According to PBEsol, on the structure from r2SCAN, of the electrons alone, monoclinic ZnTh<sub>2</sub>TiP<sub>2</sub>N<sub>8</sub> [C2] has a refractive index in PBEsol of 2.975 and a birefringence in PBEsol of 0.201.
According to PBEsol, on the structure from r2SCAN+rVV10, of the electrons alone, tetragonal Ra<sub>7</sub>SrO<sub>8</sub> [P4/mmm] has a refractive index in PBEsol of 2.089 and a birefringence in PBEsol of 0.003.